{"formula": "Na3CdRh8O16", "sg": "Pm", "xc": "DFT-r2SCAN", "maximum atomic magnetic moment μ_max [μ_B]": 0.29, "saturation magnetization [T]": 0.12, "magnitude of the spin polarization at the Fermi level [%]": 83, "magnetic energy difference ΔE = E_other − EFM (lowest-energy other order) [meV per magnetic atom]": 5}
{"formula": "Co2Ga2Hf4In3", "sg": "C2/m, no. 12", "xc": "DFT-r2SCAN", "maximum atomic magnetic moment μ_max [μ_B]": 1.22, "saturation magnetization [T]": 0.00, "magnitude of the spin polarization at the Fermi level [%]": 0.00, "magnetic energy difference ΔE = E_other − EFM (lowest-energy other order) [meV per magnetic atom]": -21}
{"formula": "CeN4Nb2", "sg": "Pnma, no. 62", "xc": "DFT-r2SCAN", "maximum atomic magnetic moment μ_max [μ_B]": 0.40, "saturation magnetization [T]": 0.00, "magnitude of the spin polarization at the Fermi level [%]": 0.00, "magnetic energy difference ΔE = E_other − EFM (lowest-energy other order) [meV per magnetic atom]": -6}
{"formula": "chromium selenide bromide", "sg": "Pmmn, no. 59", "xc": "r2SCAN+rVV10", "remark": "the magnetic order is undecided", "maximum atomic magnetic moment μ_max [μ_B]": 2.91, "saturation magnetization [T]": 0.49, "magnetic energy difference ΔE = E_other − EFM (lowest-energy other order) [meV per magnetic atom]": 0.0}
{"formula": "Co3Ni2O8", "sg": "C2/m, no. 12", "xc": "DFT-r2SCAN", "maximum atomic magnetic moment μ_max [μ_B]": 1.41, "saturation magnetization [T]": 0.00, "magnitude of the spin polarization at the Fermi level [%]": 0.00, "magnetic energy difference ΔE = E_other − EFM (lowest-energy other order) [meV per magnetic atom]": -10}
{"formula": "Mn2S4Si olivine", "xc": "r2SCAN+rVV10", "maximum atomic magnetic moment μ_max [μ_B]": 4.32, "saturation magnetization [T]": 0.00, "magnetic energy difference ΔE = E_other − EFM (lowest-energy other order) [meV per magnetic atom]": -73}
{"formula": "Mn4RbS8", "sg": "R-3m, no. 166", "xc": "DFT-r2SCAN", "remark": "the magnetic order is undecided", "maximum atomic magnetic moment μ_max [μ_B]": 3.47, "saturation magnetization [T]": 0.18, "magnitude of the spin polarization at the Fermi level [%]": 44, "magnetic energy difference ΔE = E_other − EFM (lowest-energy other order) [meV per magnetic atom]": -14}
{"formula": "C2CoPr", "sg": "Cc, no. 9", "xc": "DFT-r2SCAN", "remark": "4f moments left out; the magnetic order is undecided", "maximum atomic magnetic moment μ_max [μ_B]": 0.23, "saturation magnetization [T]": 0.00, "magnitude of the spin polarization at the Fermi level [%]": 0.00, "magnetic energy difference ΔE = E_other − EFM (lowest-energy other order) [meV per magnetic atom]": -1}
{"formula": "Bi3Nb12O36W", "sg": "P1, no. 1", "xc": "DFT-r2SCAN", "remark": "the magnetic order is undecided", "maximum atomic magnetic moment μ_max [μ_B]": 1.21, "saturation magnetization [T]": 0.05, "magnetic energy difference ΔE = E_other − EFM (lowest-energy other order) [meV per magnetic atom]": 0.0}
{"formula": "B2MnNi5O10", "sg": "Pmc21, no. 26", "xc": "r2SCAN+U", "remark": "the magnetic order is undecided", "maximum atomic magnetic moment μ_max [μ_B]": 3.27, "saturation magnetization [T]": 0.35, "magnitude of the spin polarization at the Fermi level [%]": 100, "magnetic energy difference ΔE = E_other − EFM (lowest-energy other order) [meV per magnetic atom]": -7}
{"formula": "Ba3Mn2S6", "sg": "I4/mmm", "xc": "DFT-r2SCAN", "remark": "the magnetic order is undecided", "maximum atomic magnetic moment μ_max [μ_B]": 3.70, "saturation magnetization [T]": 0.34, "magnitude of the spin polarization at the Fermi level [%]": 71, "magnetic energy difference ΔE = E_other − EFM (lowest-energy other order) [meV per magnetic atom]": 0.0}
{"formula": "Al3O5Y12", "sg": "Ia-3d, no. 230", "xc": "DFT-r2SCAN", "remark": "the magnetic order is undecided", "maximum atomic magnetic moment μ_max [μ_B]": 0.04, "saturation magnetization [T]": 0.06, "magnitude of the spin polarization at the Fermi level [%]": 26}
{"formula": "NaGdTiO4", "sg": "Pbcm", "xc": "r2SCAN+U+rVV10", "maximum atomic magnetic moment μ_max [μ_B]": 6.83, "saturation magnetization [T]": 0.00, "magnetic energy difference ΔE = E_other − EFM (lowest-energy other order) [meV per magnetic atom]": -3}
{"formula": "Y12MgCo5", "sg": "Immm", "xc": "DFT-r2SCAN", "maximum atomic magnetic moment μ_max [μ_B]": 1.50, "saturation magnetization [T]": 0.00, "magnitude of the spin polarization at the Fermi level [%]": 0.00, "magnetic energy difference ΔE = E_other − EFM (lowest-energy other order) [meV per magnetic atom]": -21}
{"formula": "N48RuW7Zr24", "sg": "Cm, no. 8", "xc": "DFT-r2SCAN", "remark": "the magnetic order is undecided", "maximum atomic magnetic moment μ_max [μ_B]": 0.74, "saturation magnetization [T]": 0.02, "magnetic energy difference ΔE = E_other − EFM (lowest-energy other order) [meV per magnetic atom]": -1}
{"formula": "G-phase Al16Co7Zr6", "xc": "DFT-r2SCAN", "maximum atomic magnetic moment μ_max [μ_B]": 0.84, "saturation magnetization [T]": 0.20, "magnitude of the spin polarization at the Fermi level [%]": 36}
{"formula": "Ca35TaN12Te18", "sg": "P1", "xc": "r2SCAN+rVV10", "remark": "the magnetic order is undecided", "maximum atomic magnetic moment μ_max [μ_B]": 0.14, "saturation magnetization [T]": 0.00}
{"formula": "La4MgO12Ti3", "sg": "P-1, no. 2", "xc": "DFT-r2SCAN", "maximum atomic magnetic moment μ_max [μ_B]": 0.55, "saturation magnetization [T]": 0.09, "magnitude of the spin polarization at the Fermi level [%]": 100, "magnetic energy difference ΔE = E_other − EFM (lowest-energy other order) [meV per magnetic atom]": 8}
{"formula": "Cu24Mo3ReSe32Ti4", "sg": "I-42m, no. 121", "xc": "DFT-r2SCAN", "remark": "the magnetic order is undecided", "maximum atomic magnetic moment μ_max [μ_B]": 0.60, "saturation magnetization [T]": 0.01, "magnitude of the spin polarization at the Fermi level [%]": 51, "magnetic energy difference ΔE = E_other − EFM (lowest-energy other order) [meV per magnetic atom]": 0.0}
{"formula": "Ba24Mo7O48V", "sg": "P1, no. 1", "xc": "DFT-r2SCAN", "remark": "the magnetic order is undecided", "maximum atomic magnetic moment μ_max [μ_B]": 0.50, "saturation magnetization [T]": 0.01, "magnetic energy difference ΔE = E_other − EFM (lowest-energy other order) [meV per magnetic atom]": 0.0}
{"formula": "Co3IrSc2", "sg": "P63/mmc, no. 194", "xc": "DFT-r2SCAN", "maximum atomic magnetic moment μ_max [μ_B]": 1.61, "saturation magnetization [T]": 0.00, "magnitude of the spin polarization at the Fermi level [%]": 0.00, "magnetic energy difference ΔE = E_other − EFM (lowest-energy other order) [meV per magnetic atom]": -14}
{"formula": "CoMnO3", "sg": "R-3", "xc": "DFT-r2SCAN", "maximum atomic magnetic moment μ_max [μ_B]": 2.47, "saturation magnetization [T]": 0.00, "magnetic energy difference ΔE = E_other − EFM (lowest-energy other order) [meV per magnetic atom]": -110, "experimental value": "saturation magnetisation = 0.161 T (ilmenite, 298 K)"}
{"formula": "Mn5O12Si3", "sg": "I41/a, no. 88", "xc": "r2SCAN+U", "remark": "the magnetic order is undecided", "maximum atomic magnetic moment μ_max [μ_B]": 4.40, "saturation magnetization [T]": 1.29, "magnetic energy difference ΔE = E_other − EFM (lowest-energy other order) [meV per magnetic atom]": 0.0}
{"formula": "GaGd2Sn", "sg": "Amm2, no. 38", "xc": "DFT-r2SCAN", "remark": "the magnetic order is undecided", "maximum atomic magnetic moment μ_max [μ_B]": 7.27, "saturation magnetization [T]": 1.69, "magnitude of the spin polarization at the Fermi level [%]": 25, "magnetic energy difference ΔE = E_other − EFM (lowest-energy other order) [meV per magnetic atom]": 1}
{"formula": "AsBiCoO5", "sg": "P-1, no. 2", "xc": "r2SCAN+rVV10", "maximum atomic magnetic moment μ_max [μ_B]": 2.53, "saturation magnetization [T]": 0.00, "magnetic energy difference ΔE = E_other − EFM (lowest-energy other order) [meV per magnetic atom]": -8}
{"formula": "ScTi", "sg": "Pbcm, no. 57", "xc": "r2SCAN+rVV10", "maximum atomic magnetic moment μ_max [μ_B]": 0.61, "saturation magnetization [T]": 0.00, "magnitude of the spin polarization at the Fermi level [%]": 0.00, "magnetic energy difference ΔE = E_other − EFM (lowest-energy other order) [meV per magnetic atom]": -18}
{"formula": "Mn2Ni", "sg": "Pnma, no. 62", "xc": "DFT-r2SCAN", "maximum atomic magnetic moment μ_max [μ_B]": 3.70, "saturation magnetization [T]": 0.00, "magnitude of the spin polarization at the Fermi level [%]": 0.00, "magnetic energy difference ΔE = E_other − EFM (lowest-energy other order) [meV per magnetic atom]": -59}
{"formula": "CrIn31S32Te16", "sg": "Cm, no. 8", "xc": "r2SCAN+rVV10", "remark": "the magnetic order is undecided", "maximum atomic magnetic moment μ_max [μ_B]": 2.68, "saturation magnetization [T]": 0.01, "magnetic energy difference ΔE = E_other − EFM (lowest-energy other order) [meV per magnetic atom]": 0.0}
{"formula": "CaMo2O4", "sg": "Fd-3m, no. 227", "xc": "r2SCAN+U", "maximum atomic magnetic moment μ_max [μ_B]": 1.77, "saturation magnetization [T]": 0.00, "magnetic energy difference ΔE = E_other − EFM (lowest-energy other order) [meV per magnetic atom]": -81}
{"formula": "Fe7Ge3", "sg": "C2/m, no. 12", "xc": "DFT-r2SCAN", "maximum atomic magnetic moment μ_max [μ_B]": 2.80, "saturation magnetization [T]": 1.71, "magnitude of the spin polarization at the Fermi level [%]": 29, "magnetic energy difference ΔE = E_other − EFM (lowest-energy other order) [meV per magnetic atom]": 37}
{"formula": "Ti2VPd", "sg": "P42/mmc", "xc": "DFT-r2SCAN", "maximum atomic magnetic moment μ_max [μ_B]": 1.34, "saturation magnetization [T]": 0.00, "magnitude of the spin polarization at the Fermi level [%]": 0.00, "magnetic energy difference ΔE = E_other − EFM (lowest-energy other order) [meV per magnetic atom]": -55}
{"formula": "AlFe6Ge", "sg": "P4/mmm, no. 123", "xc": "DFT-r2SCAN", "maximum atomic magnetic moment μ_max [μ_B]": 2.70, "saturation magnetization [T]": 1.80, "magnitude of the spin polarization at the Fermi level [%]": 34, "magnetic energy difference ΔE = E_other − EFM (lowest-energy other order) [meV per magnetic atom]": 47}